DFT results

Task: estimate the r2SCAN meta-GGA result for SrZrGe2O7 (space group C2).
Answer: calculated band gap 4.67 eV